Simulation summary

formula, space group, method, phonon energy under which nine tenths of the ions' screening lies [meV]
W2Au3Rb7O8, P-3m1, r2SCAN+rVV10, 106